Q: What does PBEsol give for the Au5Zn2Ga2(001) surface (C2/m, no. 12) (10.5 Å thick)?
A: The average nearest-neighbour interatomic distance is 2.567 Å, the film thickness (nucleus to nucleus) is 8.415 Å and the shortest interatomic contact is 2.528 Å.

Q: What does r2SCAN give for the AuIn(001) surface (Cmcm, no. 63) (12.8 Å thick)?
A: The average nearest-neighbour interatomic distance is 2.807 Å, the film thickness (nucleus to nucleus) is 10.76 Å and the shortest interatomic contact is 2.778 Å.

Task: estimate the r2SCAN result for the (100) surface of RhSnTe (P21/c) (11.8 Å film).
Answer: average nearest-neighbour interatomic distance 2.607 Å, film thickness (nucleus to nucleus) 10.10 Å and shortest interatomic contact 2.541 Å

Q: What does r2SCAN give for the HfNiGe(11-20) surface (P6_3mc, no. 186) (8.1 Å thick)?
A: The average nearest-neighbour interatomic distance is 2.438 Å, the film thickness (nucleus to nucleus) is 6.334 Å and the shortest interatomic contact is 2.395 Å.

Task: estimate the r2SCAN result for the (11-20) surface of Au2Sn3 (R-3c) (10.9 Å film).
Answer: average nearest-neighbour interatomic distance 2.683 Å, film thickness (nucleus to nucleus) 9.656 Å and shortest interatomic contact 2.647 Å

Task: estimate the r2SCAN result for the (11-20) surface of Ru3Ir (P-6m2) (6.7 Å film).
Answer: average nearest-neighbour interatomic distance 2.560 Å, film thickness (nucleus to nucleus) 5.183 Å and shortest interatomic contact 2.542 Å

Q: What does r2SCAN give for the (10-10) surface of MgPdGa (P-62m) (21.3 Å film)?
A: The average nearest-neighbour interatomic distance is 2.650 Å, the film thickness (nucleus to nucleus) is 19.30 Å and the shortest interatomic contact is 2.543 Å.

Task: estimate the r2SCAN result for the Y2Al3Si2(100) surface (C2/m, no. 12) (14.9 Å thick).
Answer: average nearest-neighbour interatomic distance 2.653 Å, film thickness (nucleus to nucleus) 13.39 Å and shortest interatomic contact 2.357 Å

Task: estimate the r2SCAN result for the (11-20) surface of Cs3Cl2Br (P-3m1) (9.9 Å film).
Answer: average nearest-neighbour interatomic distance 3.420 Å, film thickness (nucleus to nucleus) 7.628 Å and shortest interatomic contact 3.391 Å

Q: What does HSE06 give for the LaMnSbO6(11-20) surface (P312, no. 149) (7.7 Å thick)?
A: The average nearest-neighbour interatomic distance is 1.913 Å, the film thickness (nucleus to nucleus) is 6.972 Å and the shortest interatomic contact is 1.722 Å.

Task: estimate the r2SCAN result for the Zr2Ir6B(111) surface (Fm-3m, no. 225) (18.6 Å thick).
Answer: average nearest-neighbour interatomic distance 2.246 Å, film thickness (nucleus to nucleus) 16.31 Å and shortest interatomic contact 2.055 Å

Task: estimate the r2SCAN result for the (001) surface of Ta5Ru6Pt (Immm) (19.0 Å film).
Answer: average nearest-neighbour interatomic distance 2.633 Å, film thickness (nucleus to nucleus) 17.44 Å and shortest interatomic contact 2.507 Å

Q: What does r2SCAN give for the Al2GeS(110) surface (I-42d, no. 122) (3.9 Å thick)?
A: The average nearest-neighbour interatomic distance is 2.342 Å, the film thickness (nucleus to nucleus) is 3.086 Å and the shortest interatomic contact is 2.269 Å.

Task: estimate the r2SCAN result for the Sc6Au5Ga(010) surface (Cmmm, no. 65) (7.1 Å thick).
Answer: average nearest-neighbour interatomic distance 2.846 Å, film thickness (nucleus to nucleus) 4.774 Å and shortest interatomic contact 2.762 Å

Q: What does r2SCAN give for the (110) surface of Hf3TaRh2 (P4/mmm) (9.2 Å film)?
A: The average nearest-neighbour interatomic distance is 2.742 Å, the film thickness (nucleus to nucleus) is 7.107 Å and the shortest interatomic contact is 2.631 Å.

Q: What does r2SCAN give for the Ba2ZnSn(010) surface (P2_1/m, no. 11) (14.4 Å thick)?
A: The average nearest-neighbour interatomic distance is 3.150 Å, the film thickness (nucleus to nucleus) is 12.26 Å and the shortest interatomic contact is 2.800 Å.